First-principles data

- gallium nitride (GaN), substitutional Mn impurity at the Ga site neighboring a substitutional Be impurity at the Ga site (Mn_Ga–Be_Ga), charge -1, spin 2, about Cs symmetry, nucleus: Ga with 4 N at 1.93 to 1.97 Å, 3.13 Å from the atom with the most spin, mean of 2 alike: HSE06 hybrid DFT (remark: the isotropic part lacks core polarization) ⁶⁹Ga A-tensor eigenvalue of least magnitude 14.4 MHz, middle principal value of A(⁶⁹Ga) by magnitude 15.4 MHz, ⁶⁹Ga A-tensor eigenvalue of largest magnitude 18.0 MHz